Simulation summary

HfTi2N3I3 (space group #59) by HSE06 hybrid DFT → calculated band gap 1.15 eV
LiH2PO4 (space group #43) by HSE06 hybrid DFT → calculated least direct gap 7.72 eV, density 1.89 g/cm³, energy above competing phases 55 meV/atom [lab value: LiH2PO4 (Pna21): density 2.03 g/cm³]
SbAsO4 (space group #14) by HSE06 hybrid DFT → calculated least direct gap 4.63 eV, calculated band gap with spin-orbit coupling 4.47 eV
Ni2Mn3O8 (space group #166) by r2SCAN meta-GGA → volume 10.5 Å³ per atom
Li2BaMg2Si2 (space group #166) by DFT (PBE) → shear modulus 31 GPa, Young's modulus 75 GPa
full-Heusler Fe2CoGa (space group #225) by DFT (PBE) → energy of formation -0.04 eV per atom
cinnabar-type HgTe by DFT (PBE) → net moment 0.00 μB per atom
K2HgBr4 (space group P21) by HSE06 hybrid DFT → calculated least direct gap 3.52 eV